DFT results

Crystal & Space group & Functional & Elastic stiffness C11 [GPa] & Elastic stiffness C12 [GPa] & Elastic stiffness C13 [GPa] & Elastic stiffness C22 [GPa] & Elastic stiffness C23 [GPa] & Elastic stiffness C33 [GPa] \\
\hline
VO(SO₄)·6H₂O & P1̄ & r2SCAN+U+rVV10 & 55.4 & 33.1 & 23.7 & 59.7 & 15.4 & 34.1 \\